orthorhombic NbSn₂ in #70 by r²SCAN → net magnetic moment 0.00 μB per atom
orthorhombic Ta₂WSi₂N₆ in #63 by r²SCAN → calculated band gap 0.30 eV
rhombohedral Li₂Hf₃Te₇ in #146 by HSE06 → calculated band gap 0.64 eV
Ga2Al3Sb5 in Imm2 by r²SCAN → electronic permittivity by r2SCAN 11.77
trigonal NiPd₂Sn₆ in #164 by r²SCAN → shear modulus 26 GPa, Young's modulus 72 GPa
monoclinic La₂Y₃TaWO₁₂ in #5, (11-1) surface plane by r²SCAN (remark: may be polar) → surface energy 1.21 J/m²
tetragonal MgHgTe₂ in #122, (100) surface plane by r2SCAN+rVV10 → surface energy 0.37 J/m²
monoclinic Ba₄Ti₄Ge₅O₂₂ in #12, vanadium atom occupying a Ge lattice site by the study of a defect (r2SCAN, against HSE06's band edges, with one trapped carrier's self-interaction removed) → defect's formation energy in mid-gap, under the growth that favours it -0.69 eV
tetragonal LiBaSr₂CuSc₂O₅Te₂ in #119 by DD-RSH-CAM with spin-orbit coupling → calculated band gap 3.36 eV
rhombohedral La₃InO₆ in #148 by HSEsol → net magnetic moment 0.00 μB per atom
K2HgCdF6 in P21/c by r²SCAN → electronic permittivity by r2SCAN 2.44
Ni4Ge3Si in P21/m, (10-2) surface, no spin by r²SCAN → work function 4.96 eV
hexagonal BaPt₄Cu in #187, (21-31) surface plane by r²SCAN → surface energy 1.49 J/m²
monoclinic Os₂Ga₅Si in #12, (20-1) surface plane by r²SCAN → surface energy 1.13 J/m²
InGaN2 in Pna21 by DD-RSH-CAM with spin-orbit coupling → calculated excess of the least direct gap over the band gap by DD-RSH-CAM 0.00 eV
trigonal copper(I) telluride in #164, (0001) surface plane by r²SCAN → surface energy 0.06 J/m²
monoclinic Rb₃Bi₂(PO₄)₃ in #15 by r²SCAN → shear modulus 32 GPa, Young's modulus 80 GPa
triclinic AgMg₂₃W₇TcO₄₈ in #1 by r2SCANh → calculated band gap 1.50 eV
ZnBeS2 in Pmn21 by HSE06 with spin-orbit coupling where it matters, averaged at 300 K, over all directions → mean hole mass in HSE06 0.72 mₑ
orthorhombic ZrMnAl in #74, compare: structure by PBEsol against the same structure relaxed again → energy in PBEsol above the lower structure in its try's report 19 meV per atom
rhombohedral MgZn₉In₂Te₁₂ in #160, H in an interstitial position by r²SCAN → volume that one added H atom takes up -25.6 Å³, change of the cell's net moment with one H atom added 0.00 μB
K3NaCu4Se4 in P4mm by HSE06 → calculated band gap 1.02 eV
monoclinic CsBa₂La₄Al₃Ti₂Ta₂O₂₂ in #14 by HSE06 → calculated least direct gap 3.75 eV
Ca2SiB2O7 in P-421m by r2SCAN+U, scaled to measurement → energy of Mn²⁺'s emission from r2SCAN+U 2.07 eV